Simulation summary

crystal  symmetry  case  functional  result
antifluorite Li2Se  Fm-3m, #225  -  HSE06@PBE  calculated E_gap 3.79 eV
Sr3Hg  Fm-3m, #225  at the lattice parameters of Sr3In  GGA-PBE  ⟨d_NN⟩ 3.750 Å; mean distance between the mercury site and the 8 closest atoms 3.750 Å
Cs2TiWI6  P-3m1, #164  -  PET-MAD-S 1.6 (machine-learned potential)  elastic tensor component C44 14.41 GPa; VRH Poisson's ratio 0.254; polycrystalline longitudinal sound velocity 2.419 km/s; speed of sound (shear waves, polycrystal) 1.389 km/s; Debye temperature Θ_D from the average sound velocity 137.6 K
D03 Fe3Ga  -  -  WC  magnetization M 1.46 μB per atom